Task: estimate the r2SCAN result for the point defect Ne_i in dinickel boride (Ni2B) in I4/mcm, #140.
Answer: volume that one added Ne atom takes up 22.2 Å³ and change of the cell's net moment with one Ne atom added 0.00 μB

Task: estimate the r2SCAN result for PtCo7 in Fm-3m, #225.
Answer: largest atomic moment 2.04 μB, magnetisation 1.74 T, size of the spin polarisation at Fermi level 68 % and lead of parallel spins over the best other order 126 meV per magnetic atom

Task: estimate the PBEsol result for Sn5Te7 in C2/m.
Answer: bulk modulus 36 GPa

Q: What does r2SCAN give for Ti8Nb2Os in C2/m?
A: The formation energy is -0.13 eV/atom.

Q: What does r2SCAN give for the Co6Mn5Ge(10-12) surface in P-3m1, #164?
A: The surface energy is 2.20 J/m2.

Q: What does r2SCAN+rVV10 give for the MnMg3Te4(103) surface in I-42m, #121?
A: The surface energy is 0.59 J/m2.

Task: estimate the r2SCAN+rVV10 result for Y3SnSe2 in C2/c.
Answer: bulk modulus 72 GPa

Task: estimate the r2SCAN, initial state alone result for Nb3Mg5La7BaO24 in P1, #1 (element: O).
Answer: mean initial-state estimate of the O 1s binding energy 526.45 eV and range of the initial-state estimates of O 1s over the sites 1.17 eV

Q: What does HSE06+D3 give for VW7S16 in P-6m2?
A: The volume is 16.6 Å³/atom.

Task: estimate the HSE06 result for ScBa3N3 in P63/m, #176.
Answer: computed least direct gap 0.96 eV and computed band gap with spin-orbit coupling 0.93 eV

Task: estimate the r2SCAN+rVV10 result for the Sn4CuPt2(0001) surface in R-3m, #166.
Answer: surface energy 0.96 J/m2

Task: estimate the r2SCAN+U result for the point defect Va_O[0] in Cr2LaKO8 in P21/c, #14.
Answer: change of the net moment by a vacancy 2 μB